Computed values

| Formula | Symmetry | Functional | Remark | Mixing enthalpy with respect to Pm3̄m RuAl and Pm3̄m RuSn [meV per atom] |
|---|---|---|---|---|
| AlRu₄Sn₃ | Im3̄m, no. 229 | rMS-RPBEl | doubtful: it includes the strain energy of another functional's geometry | -12.66 |